## LiPd₂ [Fd3̄m], neutral vacant Li site (Va_Li), supercell size: 24 atoms
GGA-PBEsol results
D(E) averaged from about 0.4 eV below to about 0.4 eV above EF: 0.523 states/eV per atom

## La₄CoBi₂ [I4/mmm]
HISS results
D(E) averaged from about 0.2 eV below to about 0.2 eV above EF: 0.596 states/eV per atom

## TaPd₉Ga₂ [P4/mmm], Hg dopant on a Ga site (Hg_Ga), 1-in-8 replacement
r²SCAN results
D(E) averaged from about 0.4 eV below to about 0.4 eV above EF: 0.476 states/eV per atom

## YLuO₃ [R3̄], (0001) surface, 9.9 Å thick
HSE results
surface energy per unit area: 1.5 J/m^2

## Ca₄SiGeO₈ [Cmmm]
HLE17 results
electron band mass: 0.58 m_e

## Mo₃Co₃Al₂ [R32], (101̄0) surface, 4.0 Å thick
MACE-MPA-0 (machine-learned potential) results
surface energy per unit area: 2.1 J/m^2

## Co₈SiGe₃ [Pm]
GGA-PBEsol results
density ρ: 9.129 g/cm^3
average nearest-neighbor distance: 2.324 Å
cell parameter a: 4.919 Å
cell parameter along the b axis: 3.740 Å
c-axis lattice parameter: 7.095 Å
angle β between the conventional lattice vectors a and c: 90.11 °

## V5WRu4 [P4/mmm], (110) surface, 8.5 Å film
r²SCAN results
surface energy per unit area: 2.7 J/m^2